Simulation summary

Q: What does r2SCAN+U give for PbCo2(HPO4)(PO4)(OH)·H2O (P2_1/m)?
A: The ΔHf is -1.78 eV/atom.

Q: What does r2SCAN meta-GGA give for intermetallic Zr2IrGa2 (P4/mnc) (remark: metallic, and in good metals electrons carry most of the heat)?
A: The Pugh's ductility index (B/G) is 1.49, the longitudinal speed of sound is 5.33 km s⁻¹, the shear wave velocity is 3.17 km s⁻¹, the Debye-averaged speed of sound is 3.51 km s⁻¹, the Debye temperature θD is 402 K and the minimum lattice thermal conductivity κ_min is 0.96 W/m-K.

Q: What does r2SCAN + spin-orbit coupling give for francium potassium hydride (FrK2H3) (P-3m1)?
A: The valence-band spin splitting Δv is 0.00 meV, the valence-band spin-splitting coefficient α is 0.00 eV Å, the spin-orbit-induced spin splitting in the conduction band is 0.00 meV and the k-linear conduction-band spin-splitting coefficient is 0.00 eV Å.

Task: estimate the HSE06 hybrid DFT result for palladium gallium chromium oxide (PdGaCrO6) (P4_2nm).
Answer: computed lowest direct bandgap 0.95 eV